DFT results

With DFT (PBEsol), we obtain for the (1 1 0) surface plane of Heusler ErPd₂In (4.7 Å film) a net magnetic moment μ of 0.61 Bohr magnetons per atom. Calculations on neutral interstitial H in K₂Zn₃O₄ (space group C2/c) (36-atom cell, from the pure elements) with MACE-MPA-0 (machine-learned potential) yield a formation energy E_f of 0.09 eV.